First-principles data

formula	space group	theory	density [g cm⁻³]	avg. NN distance rNN [Å]	lattice parameter a [Å]	mean distance between the copper site and the 8 closest atoms [Å]
CuSi2	Fm-3m, #225	DFT-r2SCAN	4.495	2.431	5.613	2.431